{"compound": "InGaZnO4 in the amorphous state", "system": "Ga atom (neighbours O at 1.86, 1.87, 1.91 and 2.19 Å; H at 1.66 Å; nearest metal Zn at 3.03 Å; 1.66 Å from the defect) at an O vacancy holding one H (charge -1; as H on metal; the missing O was bonded to 2 In and 1 Zn; nearest metals In at 1.8 Å, In at 1.9 Å, Zn at 2.2 Å, Ga at 2.8 Å and Ga at 3.0 Å)", "method": "HSE06 ΔSCF on r2SCAN geometries", "remark": "not checked against measurements; a learned potential made the glass; the structure isn't a minimum in HSE06; it may ionize in a larger cell; metals trap two of the electrons, and in HSE06 such forms are almost never as stable as charge +1; without the cell's charged background, about 0.2 eV higher per unit of positive charge", "core-level Ga 2p binding-energy shift (relative to its element's mean in the defect-free film) [eV]": -0.10}
{"compound": "the reaction Ir(acac)(CO)2* → Ir(acac)(CO)* + CO* on Ir(111) precovered with 11.2 Al per nm²", "system": "1.61 nm² cell, acac: acetylacetonate", "method": "r2SCAN+rVV10//rev-vdW-DF2", "remark": "the same calculation in rev-vdW-DF2 missed its lab check on clean surfaces' barriers; the surface itself rearranges; the search may have missed a lower arrangement of the layer; a lower path, on which other bonds change too, may exist; DFT didn't follow the whole path; it binds differently on the clean surface", "energy of the transition state less that on the clean surface, both relative to the gas [eV]": -0.51}
{"compound": "solid Sn(C8H16NS2)2(C6H5)2 (C8H16NS2 has SMILES CCCCCCN(C)C(=S)[S-], C6H5 has SMILES [c-]1ccccc1)", "system": "molecular crystal, space group C2/c, 6 formula units per primitive cell", "method": "r2SCAN-D4//rev-vdW-DF2", "remark": "the same calculation in rev-vdW-DF2 missed its lab check on differences between like compounds", "static sublimation energy (no vibrations) [kJ/mol]": 206.5, "sublimation enthalpy at 298 K (estimated as the static energy minus 2RT) [kJ/mol]": 201.5, "D4 dispersion part of the static sublimation energy [kJ/mol]": 131.8}
{"compound": "cubic GaP", "space_group": "F-43m", "system": "primary knock-on gallium atom, bonded to 4 P, 144-atom cell at 0 K, kicked along [-1 0.15 0.55], 46° from pointing at a bonded neighbour, on a line that passes 1.1 Å from the P atom 4.4 Å ahead", "method": "r2SCAN molecular dynamics", "greatest kinetic energy of any other atom (after a recoil of 6.91 eV) [eV]": 1.2, "greatest kinetic energy of any other atom (after a recoil of 8.29 eV) [eV]": 1.3, "greatest kinetic energy of any other atom (after a recoil of 9.95 eV) [eV]": 1.6, "greatest kinetic energy of any other atom (after a recoil of 11.9 eV) [eV]": 1.6, "greatest kinetic energy of any other atom (after a recoil of 14.3 eV) [eV]": 2.2, "greatest kinetic energy of any other atom (after a recoil of 17.2 eV) [eV]": 2.6}
{"compound": "Cl:Si(001)-2×1", "system": "reaction P(SiH3)3(g) + Cl* → P(SiH3)2* + SiH3Cl(g) (exchange with a surface group; the two bonds swap partners) at a surface Si atom, 2.36 nm² cell", "method": "transition-state theory on r2SCAN+rVV10", "remark": "not checked against measurements", "log10 of the rate constant of crossing the barrier in s⁻¹ (from the adsorbed state, 800 °C)": 2.9}
{"compound": "C", "space_group": "Fd-3m", "system": "Y on C's site, charge +2, spin 3/2, about C3v symmetry, nucleus: C with 4 C at 1.52 to 1.55 Å, 2.17 Å from the atom with the most spin, mean of 6 alike", "method": "DD-PBE0 on HSE06 geometries", "remark": "the ground state is unsure", "isotropic ¹³C hyperfine coupling a [MHz]": 11.2, "axial ¹³C hyperfine coupling b (A∥ = a + 2b) [MHz]": 1.97, "net spin on the atom (in its Voronoi cell) [electrons]": 0.045}
{"compound": "hexagonal Ru", "space_group": "P6_3/mmc", "system": "interstitial N paired with Ta substituting for Ru, 96-site supercell, 2.05 Å apart, sharing 4 host neighbours, N beside 5 Ru", "method": "DFT (r2SCAN)", "shortest N-Ru distance [Å]": 1.97}
{"compound": "[Zn(C10H8N2)(H2O)4]²⁺ in aqueous solution", "system": "octahedral, singlet, ligand bound by 2 ring N; ligand, in any protonation state: 2,2′-bipyridine", "method": "ωB97M-V/SMD//B3LYP-D4 with no outer waters", "Wiberg bond order from Zn to the ligand's ring N": 0.14, "lowest Wiberg bond order from Zn to water": 0.09, "highest Wiberg bond order from Zn to water": 0.11}
{"compound": "TiSi2(131) surface step CH3CHCHC(ad) → CH2CHCHC(ad) + H(ad) (Strukturbericht C54, Si/Ti-terminated, cell edges a < b < c)", "method": "r2SCAN+rVV10//rev-vdW-DF2", "remark": "not checked against measurements", "reaction energy (each species adsorbed separately) [eV]": 0.20}
{"compound": "cubic LiF", "space_group": "Fm-3m", "system": "mode I cleavage on (210), cut between atomic planes 0.89 Å apart, with Li and F outermost on both sides", "method": "DFT (r2SCAN)", "rigid separation energy (at a rigid opening of 1.05 Å) [J/m²]": 1.050, "rigid separation energy (at a rigid opening of 1.4 Å) [J/m²]": 1.298, "rigid separation energy (at a rigid opening of 1.9 Å) [J/m²]": 1.504, "rigid separation energy (at a rigid opening of 2.6 Å) [J/m²]": 1.630, "rigid separation energy (at a rigid opening of 3.6 Å) [J/m²]": 1.678, "rigid separation energy (rigidly separated, far apart) [J/m²]": 1.691}
{"compound": "GeSe in the amorphous state", "system": "reaction Ge-Ge + HF → Ge-F + H-Ge of one molecule with one Ge-Ge bond, at one 2.5 Å bond picked as typical, with the attacked Ge bonded to 2 Se and 2 Ge, and the leaving Ge to 2 Se and 2 Ge at angles of 92°, 99° and 144° to the bond", "method": "PBE0-D3(BJ) on r2SCAN+rVV10 geometries", "remark": "barely checked against measurements; a learned potential made the glass; probably about 0.2 eV too low, to judge by coupled cluster on molecules", "transition-state energy (relative to the free gas and the empty glass) [eV]": 1.71, "activation barrier (from the molecule's lowest state beside the bond) [eV]": 2.14}
{"compound": "single Pd atom adsorbed on Nb(110)", "method": "r2SCAN+rVV10", "distance to the nearest Nb atom (at the easiest hop's saddle) [Å]": 2.53, "height above the clean surface's outermost atom (at the easiest hop's saddle) [Å]": 1.97, "Bader charge (at the easiest hop's saddle) [e]": -0.76, "magnitude of its Hirshfeld spin moment (at the easiest hop's saddle) [μB]": 0.00}
{"compound": "hafnon (HfSiO4)", "system": "copper-on-hafnium substitution (Cu_Hf)", "method": "DFT (r2SCAN)", "Bader charge of the Cu atom (defect charge +1) [e]": 1.55, "Bader charge of the Cu atom (defect charge -1) [e]": 1.55, "Bader charge of the Cu atom (defect charge -2) [e]": 1.37, "Bader charge of the Cu atom (defect charge -3) [e]": 0.82}
{"compound": "rhombohedral LaAlO3", "space_group": "R-3c", "system": "N on O's site next to interstitial H, charge 0, atom: N with 1 H at 1.01 Å, 2 Al at 1.96 Å and 4 La at 2.49 to 3.00 Å, part of the defect", "method": "PBEsol ΔSCF on r2SCAN geometries", "remark": "such values missed their lab check", "core-level N 1s binding-energy shift (relative to N on O's site at charge -1) [eV]": 1.67}
{"compound": "wurtzite GaN", "space_group": "P63mc", "system": "Fe on Ga's site next to O on N's site, in its lowest form at each charge", "method": "DFT (r2SCAN)", "remark": "not checked against measurements", "relaxation volume (charge +1, Fermi level at the valence band top) [Å³]": 1.6, "relaxation volume (charge +1, Fermi level at the conduction band bottom) [Å³]": 7.3, "slope of the formation energy with tensile biaxial strain in the (001) plane (charge +1, Fermi level at the valence band top) [meV/%]": -72, "slope of the formation energy with tensile strain under uniaxial stress along [100] (charge +1, Fermi level at the valence band top, minimum over orientations) [meV/%]": -28, "slope of the formation energy with tensile strain under uniaxial stress along [100] (charge +1, Fermi level at the valence band top, maximum over orientations) [meV/%]": -17}
{"compound": "AlN (hexagonal, P63mc) with 6.25% Ge occupancy on the Al site (3.0×10²¹ cm⁻³)", "system": "periodic array of neutral dopants, at the undoped r2SCAN lattice, no spin-orbit coupling", "method": "HSE06 on r2SCAN geometries", "remark": "not checked against measurements; its carriers are neither clearly free nor bound", "band velocity relative to the undoped band's (corrected for the array's band folding, conduction band, at the level that one electron per dopant would reach)": 0.97, "spectral weight kept by the unfolded band (conduction band, at the level that one electron per dopant would reach) [%]": 76, "share of the band on Ge (conduction band, at the level that one electron per dopant would reach) [%]": 26, "share of the band on the replaced atom before doping (conduction band, at the level that one electron per dopant would reach) [%]": 5.7}
{"compound": "β-Si3N4(0001) slab capped with 6.0 NH2/nm² and 6.0 NH/nm²", "system": "etch step (*N)2(*NH)Si(OCH3) + HCl(g) → (*N)2SiCl(OCH3)···*NH2 (HCl adding across the Si-N back bond (to *NH)), 1.50 nm² cell", "method": "HSE06-D3(BJ)//r2SCAN+rVV10 with a ωB97M-V cluster correction", "remark": "not checked against measurements; a proton is already shared or passed in the adsorbed state", "adsorption energy before reaction (negative if bound) [eV]": -0.98}
{"compound": "OH-terminated anatase TiO2(001) (4.7 terminal OH nm⁻²)", "system": "I atom (in H2ISi; bonded to Si; accepting 2 H bonds from O) of reacted SiH2I2 (split into H2ISi (on O) and I (on Ti)), coverage 0.78 per nm²", "method": "r2SCAN on r2SCAN+rVV10 geometries", "remark": "the real surface's full reconstruction is left out; other products may be lower", "Bader charge of I (ground state) [e]": -0.60, "Bader charge of I (with the core hole, counting its charge) [e]": 0.11, "adsorbate's gain of Bader electrons with the core hole (which overstates the charge transfer)": 0.18}
{"compound": "a-Ga-Zn-O (Ga:Zn = 1:2) containing an Cl_i defect", "system": "at a site where it rests at charge -1 as a chloride ion, with Cl bonded to Zn at 2.29 Å, Zn at 2.59 Å, Zn at 2.78 Å, Zn at 2.79 Å, Fermi level at the conduction band minimum, against ½Cl2", "method": "HISS", "remark": "a learned potential made the glass; not checked against measurements; one site in one model; includes a lasting rearrangement of the glass", "formation energy (charge -1) [eV]": -1.80}
{"compound": "hydroxylated α-cristobalite SiO2(101) (single silanols, 4.9 OH/nm²)", "system": "reaction O-ZrCl(OH)2* + H2O → O-Zr(OH)3* + HCl (co-reactant's ligand exchange; following O-H* + ZrCl4 → O-ZrCl3* + HCl and then O-ZrCl3* + H2O → O-ZrCl2(OH)* + HCl and then O-ZrCl2(OH)* + H2O → O-ZrCl(OH)2* + HCl; the grafted Zr is bonded to one O and one OH of the surface), 1.63 nm² cell", "method": "r2SCAN+rVV10", "highest occupied level of the slab (before the step, relative to vacuum) [eV]": -8.04, "lowest unoccupied level of the slab (before the step, relative to vacuum) [eV]": -2.32, "highest occupied level of the slab (after the step, with any gaseous product gone, relative to vacuum) [eV]": -7.67, "lowest unoccupied level of the slab (after the step, with any gaseous product gone, relative to vacuum) [eV]": -1.26}
{"compound": "reaction Al(CH3)* → Al* + CH3* on Al-terminated γ-TiAl(110) precovered with 15.3 Al per nm²", "system": "1.37 nm² cell", "method": "r2SCAN+rVV10//rev-vdW-DF2", "remark": "this method puts whole depositions too far uphill; the slab's lower magnetic state isn't used", "reaction energy (each species adsorbed separately) [eV]": -0.05}
{"compound": "F-43m ZnTe host with sodium incorporated at 3.12% of the zinc lattice positions (5.6×10²⁰ cm⁻³)", "system": "periodic array of neutral dopants, at the undoped r2SCAN+rVV10 lattice, no spin-orbit coupling", "method": "DFT (r2SCAN)", "remark": "not checked against measurements", "dopant scattering potential for holes (rms matrix element times cell volume, between states 0.52 Å⁻¹ apart and 0.21 eV from the band edge) [eV Å³]": 63}
{"compound": "HfZrO4", "space_group": "Pc", "system": "W on Hf's site next to interstitial H, polar orthorhombic phase, Hf and Zr in alternate (001) planes, charge -1, spin 1, about C1 symmetry, nucleus: Zr with 7 O at 2.04 to 2.26 Å, 3.41 Å from the atom with the most spin", "method": "DD-PBE0 on HSE06 geometries", "net spin on the atom (in its Voronoi cell) [electrons]": 0.006}
{"compound": "hexagonal AlTi2C", "space_group": "P6_3/mmc", "system": "chlorine trapped by the aluminum vacancy, Cl next to 6 Ti and 6 Al, including the vacancy's formation, Cl taken from HCl with release of H2, removed Al referred to the pure element", "method": "DFT (r2SCAN)", "remark": "not checked against measurements", "solution energy (without zero-point energy) [eV]": 1.10, "solution energy (with zero-point energy) [eV]": 1.08}
{"compound": "gas-phase dissociative electron attachment e⁻ + Fe(C6H6)(C4H6) → Fe(C6H6)⁻ + 1,3-C4H6", "system": "ligand: butadiene", "method": "B2GP-PLYP-D3(BJ)//ωB97X-D3(BJ)", "remark": "not checked against measurements; the double hybrid and the other functionals disagree; a ground state's spin is unsure", "thermochemical threshold energy at 0 K [eV]": 3.65}
{"compound": "baddeleyite-type HfO2", "system": "pair made of a carbon-on-oxygen substitution and a barium-on-hafnium substitution (C_O–Ba_Hf), charge +2, on the O site with 3 Hf at 2.04 to 2.14 Å, atom: Hf with 6 O at 2.06 to 2.22 Å and 1 C at 2.39 Å, 2.3 Å from the defect", "method": "r2SCAN ΔSCF", "remark": "such values missed their lab check, which had only other elements; the frozen core may make Hf's shifts 10 to 20% too large", "core-level Hf 4f binding-energy shift (relative to the perfect crystal) [eV]": 0.42, "initial-state part of the Hf 4f shift (relative to the perfect crystal) [eV]": 0.49, "final-state (screening) part of the Hf 4f shift (relative to the perfect crystal) [eV]": -0.07}
{"compound": "cleavage by HF with H3PO4 of the Si–O bond of Si(NH2)2(OH)–OSiH3, a silicon oxynitride cluster, in aqueous medium", "system": "3 further explicit waters, etchant at 1 mol/L, its parts already together, associative path", "method": "ωB97M-V/SMD//B3LYP-D4", "remark": "this method missed its lab check; the change with temperature is unreliable; probably overstates the barrier, as another protonated group would leave first", "Gibbs energy barrier at 80 °C (largest rise from the reactants or any minimum reached first, even off the path) [kJ/mol]": 63.0, "log10 of the Eyring rate per bond in s⁻¹ (80 °C, 1 mol/L of preassociated etchant)": 3.5, "Gibbs energy barrier at 160 °C (largest rise from the reactants or any minimum reached first, even off the path) [kJ/mol]": 64.5, "log10 of the Eyring rate per bond in s⁻¹ (160 °C, 1 mol/L of preassociated etchant)": 5.2}
{"compound": "cubic Al2Pt", "space_group": "Fm-3m", "system": "free-standing [100] nanowire (d = 0.58 nm), 9 atoms per repeat, as Al6Pt3", "method": "DFT (r2SCAN)", "density of states at the Fermi level (broadened, with the Fermi level inside its gap) [states/(eV atom)]": 0.0007}
{"compound": "amorphous In-Ga-Zn oxide (In:Ga:Zn = 2:1:1)", "system": "O atom (neighbours Ga at 1.88 Å (which has 4 O), Ga at 2.01 Å (4 O), Zn at 2.07 Å (4 O), In at 2.24 Å (5 O); 2.52 Å from the defect) at an O vacancy (charge +2; the missing O was bonded to 2 Ga and 1 Zn; nearest metals Ga at 1.8 Å, Zn at 1.9 Å, Ga at 2.7 Å, Ga at 2.7 Å and Ga at 3.4 Å), 1 eV broadening, energy scale calibrated to ZnO's measured peak", "method": "r2SCAN with a full core hole", "remark": "such values missed their lab check; a learned potential made the glass", "onset of the O K-edge absorption (where the cross-section reaches 0.25 Mb) [eV]": 532.76, "centroid of the O K-edge absorption (over 528 to 548 eV) [eV]": 538.21, "peak energy of the O K-edge absorption (1st of 2 peaks) [eV]": 535.0, "peak energy of the O K-edge absorption (2nd of 2 peaks) [eV]": 537.1}
{"compound": "O interstitial in amorphous In-Ga-Zn-O (In:Ga:Zn = 2:1:3)", "system": "at a site where it rests at charge 0 as a peroxide ion, with O bonded to Zn at 1.95 Å, Zn at 2.13 Å, In at 2.24 Å, and O bonded to Zn at 2.02 Å, Ga at 2.16 Å, Zn at 2.47 Å", "method": "DFT (r2SCAN)", "remark": "a learned potential made the glass; not checked against measurements, and a related check on crystals missed; one site in one model", "transition level above valence band (0/-2) [eV]": 0.45}
{"compound": "amorphous 1:3:6 indium-gallium-zinc oxide", "system": "Zn atom (bonded to 4 O at 1.93 to 2.05 Å), defect-free, quenched sample 5", "method": "LAK on r2SCAN geometries", "remark": "such values missed their lab check; a learned potential made the glass", "quadrupole coupling C_Q of ⁶⁷Zn [MHz]": -16.4}
{"compound": "amorphous 3:1:1 indium-gallium-zinc oxide", "system": "O atom (bonded to 1 In and 2 Ga; 3.94 Å from the defect) at interstitial H (charge +1; as a hydroxyl; nearest metals Zn at 2.2 Å, In at 2.4 Å, In at 2.6 Å, Ga at 2.6 Å and In at 2.9 Å)", "method": "DFT (r2SCAN)", "remark": "such values missed their lab check; a learned potential made the glass", "quadrupole coupling C_Q of ¹⁷O [MHz]": 5.68, "field-gradient asymmetry η": 0.40}